Calculated properties

When the gas-phase dissociative electron attachment e⁻ + PMe2(iPr) → PMe2⁻ + iPr is calculated with CCSD(T)//ωB97X-D3(BJ) (remark: not checked against measurements), the thermochemical threshold energy at 0 K is 2.33 eV.
When a neutral P atom interacting with a neutral Co atom in vacuum (classical trajectories on the repulsive branch of the lowest potential curve found, at the stated c.m. energy) is calculated with scalar-relativistic CCSD(T) (remark: not checked against measurements; less sure, as one determinant describes the pair poorly), the momentum-transfer cross section (at 100 eV) is 2.84 Å², the momentum-transfer cross section (at 300 eV) is 1.75 Å², the momentum-transfer cross section (at 1000 eV) is 0.883 Å² and the momentum-transfer cross section (at 3000 eV) is 0.410 Å².
We ran r2SCAN+rVV10 on substitutional Mg on the B site (Mg_B) in freestanding monolayer h-BN (remark: the conduction band edge is a weakly bound state; such values missed their lab check) and found that its transition level below conduction band (+1/0) is 5.50 eV and its transition level below conduction band (0/-1) is 3.60 eV.
We ran ωB97M-V//r2SCAN+rVV10 on the reaction Mo(CO)6 → Mo(CO)5* + CO at a full inhibitor layer of butyltrihydroxysilane (bound by Si(nBu)(OH)3 + H* → SiC4H11O2* + H2O; 2.8 per nm²) on amorphous SiO2 surface with an OH density of 4.1 nm⁻² (supercell area of 1.45 nm²) (remark: not checked against measurements; one patch of a glass that a learned potential made; the slab has a lower form) and found that its reaction energy (from the separated reactants to the adsorbed products) is 0.89 eV and its reaction energy (from the separated reactants to the separated products) is 1.26 eV.
When an O atom (neighbours Zn at 1.86 Å (which has 4 O), In at 2.17 Å (6 O), Ga at 2.21 Å (5 O), In at 2.21 Å (5 O); 2.59 Å from the defect) at an O vacancy (charge +1; the missing O was bonded to 2 In and 2 Zn; nearest metals In at 1.8 Å, In at 2.1 Å, Zn at 2.2 Å, Zn at 2.3 Å and Ga at 3.4 Å) in amorphous InGaZnO4 of low density (5.24 g/cm³) is calculated with DFT (r2SCAN) (remark: a learned potential made the glass; this form is never the stable one in HSE06), the net s spin on the atom (in its PAW sphere) is 0.004 electrons and the net p spin on the atom (in its PAW sphere) is 0.041 electrons.
When MoF3(ads) on Si-terminated MoSi2(112), tetragonal phase is calculated with RPBE//rev-vdW-DF2 (remark: the same calculation in rev-vdW-DF2 missed its lab check on binding energies), the harmonic free energy of adsorption at 10 Pa (200 °C) is -0.92 eV, the harmonic free energy of adsorption at 10 Pa (300 °C) is -0.63 eV and the harmonic free energy of adsorption at 10 Pa (400 °C) is -0.35 eV.
When an In atom (neighbours O at 2.12, 2.17, 2.18, 2.22, 2.29 and 2.56 Å; nearest metal Zn at 3.09 Å; 3.07 Å from the defect) at interstitial H (charge 0; as H on metal; nearest metals In at 2.4 Å, Zn at 2.7 Å, Zn at 2.8 Å, Zn at 3.0 Å and In at 3.1 Å) in a-In–Ga–Zn–O with cation ratio In:Ga:Zn = 3:1:2 is calculated with HSE06 on r2SCAN geometries (remark: a learned potential made the glass; the structure isn't a minimum in HSE06; this form is never the stable one in HSE06), the net s spin on the atom (in its PAW sphere) is -0.001 electrons, the net p spin on the atom (in its PAW sphere) is -0.001 electrons and the net d spin on the atom (in its PAW sphere) is 0.000 electrons.
We ran PBEsol + Boltzmann transport with a constant relaxation time on NiAs-type PtBi [P63/mmc, no. 194] (r²SCAN geometry) (remark: the same calculation in r2SCAN missed its lab check on Hall coefficients for a constant mean free path) and found that its ordinary weak-field Hall coefficient at 295 K (negative if electron-like) (field along a) is -0.785 ×10⁻¹⁰ m³/C, its ordinary weak-field Hall coefficient at 295 K (negative if electron-like) (field along c) is -0.822 ×10⁻¹⁰ m³/C and its ordinary weak-field Hall coefficient at 295 K (negative if electron-like) (averaged over directions) is -0.797 ×10⁻¹⁰ m³/C.
When the gas-phase dissociative ionization e⁻ + SnCl3(OH) → SnCl3⁺ + OH + 2 e⁻ is calculated with PBE0-D3(BJ)//ωB97X-D3(BJ) (remark: not checked against measurements), the thermochemical threshold energy at 0 K is 12.13 eV.
When an O atom (bonded to 1 Si at 1.53 Å; 0.0 Å from the defect's centre; 3.4 Å into the amorphous SiO2 from the interface at the Si face (0001) of 4H-SiC) at an O dangling bond (backed by one Si) (charge -1; 3.4 Å into the amorphous SiO2 from the interface at the Si face (0001) of 4H-SiC) in a stack of SiO2 on polar 4H-SiC surfaces is calculated with r2SCAN ΔSCF on HSE06 geometries (remark: atoms' shifts narrowly missed their lab check; one small model of the interface), the core-level O 1s binding-energy shift (relative to the mean line inside the amorphous SiO2 without the defect) is -5.20 eV.
We ran r2SCAN+rVV10 on a shorted Al0.75Sc0.25N thin-film capacitor (wurtzite structure, (0001) orientation) with ZrB2(0001) electrodes terminated by zirconium (8 cation planes thick, ordered alloy with zigzag chains of the rarer cation, AlB2-type ZrB2 strained to fit the film, abrupt single-domain model, planes counted from the interface that the polarization points away from) (remark: not checked against measurements) and found that its out-of-plane polar cation-anion offset in cation plane 7 is 0.59 Å and its out-of-plane polar cation-anion offset in cation plane 8 is 0.58 Å.
We ran hybrid DFT (HSE06) on a Li-on-In substitution (Li_{In}) in InP (lowest formation energy configuration for each q) and found that its relaxation volume (charge -2, Fermi level at the valence band top) is -8.1 Å³, its relaxation volume (charge -2, Fermi level at the conduction band bottom) is -36.4 Å³, its slope of the formation energy with tensile biaxial strain in the (001) plane (charge -2, Fermi level at the valence band top) is 32 meV/% and its slope of the formation energy with tensile strain under uniaxial stress along [110] (charge -2, Fermi level at the valence band top) is 16 meV/%.
We ran HSE06 on r2SCAN geometries on Ti on an interstitial site at the Shockley partial with a 90° angle between Burgers vector and dislocation line in Si [Fd-3m, no. 227] (Burgers vector 1/6⟨112⟩, line along ⟨110⟩, glide plane (111), core structure: glide set, with the double-period reconstruction, one defect per 15.4 Å of line) (remark: the same calculation in r2SCAN missed its lab check) and found that its binding energy to the dislocation (positive if they attract, Fermi level 0.09 eV above the valence band) is 0.44 eV and its binding energy to the dislocation (positive if they attract, Fermi level 0.97 eV above the valence band) is 0.44 eV.
We ran hybrid DFT (HSE06) on Ti adatom defect on a suspended 1T-PtS2 monolayer (remark: the same atoms are lower as another defect; one charge is never the lowest in HSE06 (negative U); such values missed their lab check) and found that its transition level above valence band (+1/0) is 0.48 eV, its transition level below conduction band (+1/0) is 2.21 eV and its transition level relative to the vacuum level (+1/0) is -6.54 eV.
When the surface step Al(acac)Cl2(ads) → Al(acac)Cl(ads) + Cl(ads) on CoAl(110) (Al/Co termination) (acac: acetylacetonate) is calculated with optB88-vdW//rev-vdW-DF2 (remark: this method puts whole depositions too far uphill; the program warned about an electronic state), the reaction energy (each species adsorbed separately) is -0.17 eV.
When an Al interstitial (Al_{i}) in WN [Pm-3m, no. 221] is calculated with DFT (r2SCAN) (remark: not checked against measurements), the solution energy (against bulk Al) is -1.82 eV.